Simulation summary

According to r2SCAN meta-GGA, F1 Gd1 O1 in R-3m has a ⟨q_Bader⟩(Gd) of 2.22 e, a ⟨q_Bader⟩(O) of -1.38 e and a ⟨q_Bader⟩(F) of -0.84 e.
At the r2SCAN meta-GGA level, La1 Mg6 Y5 in Cmmm shows a ⟨q_Bader⟩(La) of 0.58 e, a ⟨q_Bader⟩(Y) of 0.99 e and a ⟨q_Bader⟩(Mg) of -0.92 e.
At the r2SCAN+rVV10 level, Bi1 Br11 in P-1 shows a ⟨q_Bader⟩(Bi) of 1.50 e and a ⟨q_Bader⟩(Br) of -0.14 e.
At the r2SCAN meta-GGA level, Y3Ag2Zn9 in Immm shows a ⟨q_Bader⟩(Y) of 1.65 e, a ⟨q_Bader⟩(Ag) of -0.61 e and a ⟨q_Bader⟩(Zn) of -0.41 e.